First-principles data

## rhombohedral Co3Sn2Se2 (space group #166)
r²SCAN results
3d-projected local density of states at the Fermi level per eV per cobalt atom: 0.48
5s-projected local density of states at the Fermi level per eV per tin atom: 0.066
5p-projected local density of states at the Fermi level per eV per tin atom: 0.084
4p-projected local density of states at the Fermi level per eV per selenium atom: 0.17

## hexagonal Y3RhPtIn3Ge (space group #174)
r²SCAN results
4d-projected local density of states at the Fermi level per eV per yttrium atom: 0.56
4d-projected local density of states at the Fermi level per eV per rhodium atom: 0.35
5d-projected local density of states at the Fermi level per eV per platinum atom: 0.12
5s-projected local density of states at the Fermi level per eV per indium atom: 0.028
5p-projected local density of states at the Fermi level per eV per indium atom: 0.37
4s-projected local density of states at the Fermi level per eV per germanium atom: 0.008